Computed values

ferroelectric orthorhombic hafnium dioxide, (N_O + Vac_O) complex, q = 0, S = 1/2, 3-fold and 4-fold coordinated O sites with mean Hf–O distances of 2.10 and 2.18 Å, approximate C1 symmetry by r2SCAN on HSE06 geometries (remark: the electron may be partly the host's own) -> total spin population on the Hf atoms 0.63 electrons, total spin population on the N atoms 0.06 electrons, total spin population on the O atoms 0.31 electrons